Computed values

We ran r2SCAN on NbNiGe in Pnma (cell setting with b < a < c) and found that its lattice constant a is 6.297 Å, its lattice constant b is 3.754 Å and its lattice constant c is 7.175 Å.

When the gas-phase dissociative electron attachment e⁻ + GeHEt2 → GeEt2⁻ + H is calculated with r2SCAN-D4//ωB97X-D3(BJ) (remark: not checked against measurements), the thermochemical threshold energy at 0 K is 1.66 eV.